When ZrSeS (P3m1) (carriers: electrons) is calculated with HSE06, the minimum vertical separation between the two lowest conduction bands near the CBM (HSE06, up to 5 eV) is 2.27 eV.